| Formula | Space group | System | Functional | Remark | Result |
|---|---|---|---|---|---|
| ordered Ge₀.₃₇₅Si₀.₆₂₅ | Pm | - | GFN1-xTB (tight binding) | - | calculated smallest valence-to-conduction band gap at the same k-point 0.158 eV |
| manganese diboride | P6/mmm | - | r2SCAN | not the ground state; doubtful; without LO-TO splitting | highest-frequency Γ mode without LO–TO splitting 610 cm^-1 |
| ordered In₀.₅Al₀.₅N | P3m1 | - | SevenNet-0 (machine-learned potential) | - | average volume per atom 13.3 Å^3/atom |
| ordered Sn₀.₅Ge₀.₅O₂ | Cmmm | -1.2% uniaxial deformation along [010] | rigid-ion Morse (force field) | - | lowest q = 0 optical phonon frequency ν_opt (minus sign if imaginary) 173.0 cm^-1 |